* magnesium-doped AlN containing 6 mol% GaN, with a dopant concentration of 10^16.2 cm⁻³, after growth in 10^0 bar of hydrogen at 950 °C and anion share 1 followed by annealing at 800 °C: VASP (PBEsol with hybrid band edges) (remark: hydrogen from H2 or its compound with the anion, whichever gives it the lower chemical potential) EA − EV 1.18 eV